{"formula": "thallium zinc iodide TlZnI3", "sg": "C2/m, #12", "xc": "LDA", "electron band mass [m_0]": 0.49}
{"formula": "F", "sg": "Fmmm", "case": "at 4 GPa", "xc": "LDA", "electron band mass [m_0]": 0.81}
{"formula": "β-cristobalite SiO2", "sg": "I-42d, #122", "case": "(100)-plane biaxial strain: +2.4%, cell clamped out of plane", "observed": "SiO2 (amorphous): electron mass 0.5 m_e (film, tunnelling effective mass, thermally grown thin oxide, Fowler-Nordheim tunnelling)", "xc": "LDA", "electron band mass [m_0]": 0.69}
{"formula": "Sr3In3Ge2NbO14", "sg": "P321, #150", "xc": "GGA-PBEsol", "electron band mass [m_0]": 0.45}
{"formula": "BaYSe2H", "sg": "P4/mmm, #123", "xc": "mBEEF", "electron band mass [m_0]": 0.50}
{"formula": "Cs5AgO2Te", "sg": "P4/mmm, #123", "xc": "r²SCAN", "electron band mass [m_0]": 0.58}
{"formula": "Ge2SnO4", "sg": "C2/m", "xc": "GGA-PBEsol", "electron band mass [m_0]": 0.41}
{"formula": "BaSrHfS4", "sg": "Cmmm", "case": "+1% biaxial strain in the (001) plane", "xc": "vdW-DF3-opt2", "remark": "doubtful", "electron band mass [m_0]": 0.25}
{"formula": "MgCd2HgSTe3", "sg": "Pm", "xc": "r²SCAN+rVV10", "electron band mass [m_0]": 0.08}
{"formula": "Y2C3N6", "sg": "C2/m, #12", "case": "ε_biax = +2.4% in the (001) plane", "xc": "r²SCAN", "electron band mass [m_0]": 0.78}
{"formula": "Ga3N2P", "sg": "Cmc2_1, #36", "xc": "mBJ", "electron band mass [m_0]": 0.22}
{"formula": "ScGaF6", "sg": "R-3", "xc": "r²SCAN", "remark": "doubtful: two programs disagree under PBEsol", "electron band mass [m_0]": 1.93}
{"formula": "Mg2NiO3", "sg": "P-3m1", "xc": "PBEsol+SOC", "electron band mass [m_0]": 1.39}
{"formula": "cubic ScPb2TaO6", "sg": "Fm-3m, #225", "case": "pressurized to 3 GPa", "xc": "GGA-PBEsol", "electron band mass [m_0]": 0.26}
{"formula": "Ba2Y2O5", "sg": "P21/c", "xc": "LDA", "electron band mass [m_0]": 0.48}
{"formula": "C6H18SSi2", "sg": "C2/c", "case": "at 4 GPa", "xc": "r²SCAN+D3(BJ)", "electron band mass [m_0]": 0.72}
{"formula": "Y3ScO6", "sg": "R-3", "xc": "GGA-PBEsol", "electron band mass [m_0]": 0.55}
{"formula": "ordered Ga0.625Al0.375Se0.875S0.125", "sg": "P3m1, #156", "xc": "rev-vdW-DF2", "electron band mass [m_0]": 0.20}
{"formula": "C10H8Cl2CuI2N2", "sg": "P-1, #2", "case": "+1.5% axial strain in the [100] direction", "xc": "r²SCAN", "remark": "doubtful", "electron band mass [m_0]": 3.39}
{"formula": "scandium bismuth oxide ScBiO4", "sg": "Cmmm, #65", "case": "pressurized to 6 GPa", "xc": "HSE", "electron band mass [m_0]": 0.29}
{"formula": "Ag2ZrCl6", "sg": "R-3", "xc": "LDA", "electron band mass [m_0]": 1.38}
{"formula": "C22H24S2", "sg": "P-1", "xc": "HSEsol", "electron band mass [m_0]": 4.01}
{"formula": "TlHBr2", "sg": "I4/mcm", "case": "+4.5% shear strain between [110] and [001]", "xc": "GGA-PBEsol", "electron band mass [m_0]": 0.27}
{"formula": "Ca2YSbO6", "sg": "Fm-3m", "xc": "BLYP", "electron band mass [m_0]": 0.38}
{"formula": "ordered Hf0.5Ti0.5NiSi", "sg": "R3m, #160", "case": "ε_biax = -1% in the (0001) plane", "xc": "GGA-PBEsol", "electron band mass [m_0]": 0.72}
{"formula": "Ge2H6O2Se", "sg": "Cmcm", "xc": "r²SCAN+D3(BJ)", "remark": "doubtful", "electron band mass [m_0]": 0.89}
{"formula": "CO2 phase III", "case": "+1.2% axial strain in the [100] direction", "xc": "rev-vdW-DF2", "electron band mass [m_0]": 0.73}
{"formula": "rubidium calcium magnesium antimonide Rb2CaMgSb2", "sg": "I4mm, #107", "xc": "GGA-PBEsol", "electron band mass [m_0]": 0.17}
{"formula": "CIN", "sg": "R3m, #160", "case": "pressurized to 4 GPa", "xc": "LDA", "electron band mass [m_0]": 0.50}
{"formula": "BaSrCa2Bi2O", "sg": "I4mm, #107", "xc": "SCAN", "electron band mass [m_0]": 0.17}
{"formula": "lithium gold fluoride LiAuF2", "sg": "R-3m, #166", "xc": "mBEEF", "electron band mass [m_0]": 1.17}
{"formula": "cesium gold arsenide Cs2AuAs", "sg": "Cmcm, #63", "xc": "r²SCAN+D3(BJ)", "electron band mass [m_0]": 0.39}